compound	symmetry	system	theory	result
Bi2Hg	P-3m1, trigonal	-	DFT-r2SCAN	DOS within ~0.4 eV of E_F 0.264 states/eV per atom; maximum zone-centre phonon frequency ω_max of the modelled cell 110.1 cm⁻¹
Zr3NiO	Cmcm	+1.5% biaxial strain in the (010) plane, other dimensions held	DFT-PBEsol	theoretical band gap 0.00 eV